Simulation summary

The nearest metal to an H on metal at interstitial H (charge -1) in amorphous In-Ga-Zn oxide (In:Ga:Zn = 1:1:4) was studied in HSE06 ΔSCF on r²SCAN geometries (remark: not checked against measurements; a learned potential made the glass; some sites include a lasting rearrangement of the glass; most sites probably have a lower form), where its 1-sigma scatter of the Zn 2p core-electron binding energy shift (ΔCEBE) across 17 sites where the atom concerned is zinc equals 0.20 eV.
A metal with a share of the trapped electrons at interstitial H (charge -1; with two electrons trapped on metals) in In-Zn-O in the amorphous phase (In:Zn at. ratio 1:1) was studied in LAK ΔSCF on r²SCAN geometries (remark: not checked against measurements; a learned potential made the glass; most sites may ionize in a larger cell; most sites include a lasting rearrangement of the glass; most sites are probably less stable than at charge +1), where its 1-sigma scatter of the Zn 2p core-electron binding energy shift (ΔCEBE) across 13 sites where the atom concerned is zinc equals 0.24 eV.